First-principles data

Formula  Symmetry  Theory  Result
SnCa3Br8  No. 166  r2SCAN with spin–orbit coupling  valence spin splitting 0.00 meV; valence spin splitting coefficient α 0.00 eV Å; conduction spin splitting 0.00 meV; conduction spin splitting coefficient α 0.00 eV Å
WNaBr6  No. 15  r2SCAN+U+rVV10  hole mass (at 2° from c) 2.2 m_e; hole mass (along b) 3.0 m_e; hole mass (at 2° from the normal to the bc plane) 15 m_e